First-principles data

1. monoclinic As4Mn3O16Zn3 (P21/c): r2SCAN+U shifted to the HSE06 gap lowest photon energy with direct absorption coefficient α_dir ≥ 1 μm⁻¹ 4.08 eV, calculated onset energy in excess of the band gap Eg 0.89 eV, lowest photon energy with direct absorption coefficient α_dir ≥ 10 μm⁻¹ 5.40 eV, direct absorption coefficient at 589 nm 0.00 per μm, photovoltaic efficiency limit of a 0.5 μm film from direct optical transitions 0.5 %
2. monoclinic MgNa2O4Pb (P2/m): r2SCAN energy separation ΔE to the next valence band 0.07 eV